First-principles data

We ran PBE on a (11-20)-oriented θ-TaN surface (space group P-6m2, no. 187) (10.3-Å-thick slab) and found that its mean nearest-neighbour distance is 2.172 Å, its geometric slab thickness excluding atomic radii is 8.672 Å and its shortest nearest-neighbor distance is 2.063 Å.
When the Mnᵢ⁰ defect in Mn1 S1 (space group R-3m, no. 166) (28 atoms/cell) is calculated with LDA, the M_tot per cell is 3 μ_B and the highest spin magnetic moment among all atomic sites is 4.305 μ_B.
We ran rSCAN on CsSnI2Br perovskite (space group P4/mmm) (remark: doubtful: the cell and its end members may not have kept one structure) and found that its energy relative to the composition-weighted average of CsSnI₃ and CsSnBr₃ in their Pm-3m forms is 3.054 meV atom⁻¹.
We ran PBEsol on a (001)-oriented pyrite-type OsSe₂ surface (8.9-Å-thick slab) and found that its mean nearest-neighbour distance is 2.397 Å, its geometric slab thickness excluding atomic radii is 7.376 Å and its shortest nearest-neighbor distance is 2.341 Å.
When Al1 Ga1 In2 S1 Se3 (space group P3m1, no. 156) is calculated with B3LYP, the theoretical band-gap energy is 1.9 eV.
When the (010) surface of SnSi4C2Ge3 (space group Cm) (3.6 Å film) is calculated with PBE, the EA is 3.9 eV.
We ran r2SCAN on W substituting for Mo (site 1 of 3) in TiMo3CN3 (space group P3m1) (8.33% W) and found that its lattice parameter along the a axis is 2.878 Å, its lattice constant c is 11.32 Å, its average distance from the impurity site to the 6 nearest atoms is 2.120 Å and its atomic volume change ΔΩ/Ω_0 is 0.312 %.
When the Pb(Cr) defect in Cr1 Cu1 O2 (space group C2/m, no. 12) (1 out of 8) is calculated with PBEsol, the lattice parameter along the a axis is 5.228 Å, the b-axis lattice constant is 3.020 Å, the lattice constant c is 5.961 Å, the average distance from the impurity site to the 6 nearest atoms is 2.337 Å and the atomic volume change ΔΩ/Ω_0 is 7.193 %.